Simulation summary

r2SCAN gives Sc2AsS (C2/m) a mean atomic volume of 19.1 A^3/atom.
r2SCAN predicts that AgCuZnSiTeSe3 (#1) has a mean atomic volume of 23.9 A^3/atom.
SCAN gives Sc3Os3Ge2Si (#189) a D(E) averaged from about 0.2 eV below to about 0.2 eV above EF of 0.191 states/eV per atom.
PBEsol predicts that LiTl4Br3I2 (#12) has a min. optical phonon freq. at Γ (imag. as negative) of -100.8 cm^-1, an orientationally averaged electronic relative permittivity εr,∞ of 5.403 and a directionally averaged long-wavelength refractive index of 2.324.
BEEF-vdW predicts that Nb2MoAu (Fm-3m) (remark: without LO-TO splitting) has a highest optical phonon frequency at Γ of 195 cm^-1.
r2SCAN predicts that Be4CdS5 (I-4m2) has a computed band-gap energy of 3.31 eV.
r2SCAN+rVV10 gives TiV2MoO6 (#146) (remark: doubtful: it includes the strain energy of another functional's geometry) an enthalpy of formation of -2.66 eV per atom.
rSCAN predicts that Ru2Rh (#187) (remark: doubtful: it includes the strain energy of another functional's geometry) has an enthalpy of formation of 0.01 eV per atom.